When AgBiP2Se6 (space group R3) (wavelength: 2090) is calculated with at 2090 nm, r2SCAN carried to HSE06's gap by Miller's rule, the largest effective NLO coefficient among phase-matching directions at 2090 nm is 58.72 pm/V, the squared phase-matched non-linear coefficient over refractive index cubed at 2090 nm is 131.48 pm²/V², the powder SHG coefficient at 2090 nm is 44.91 pm/V and the maximum SHG coefficient d for parallel pump and harmonic polarizations at 2090 nm is 63.95 pm/V.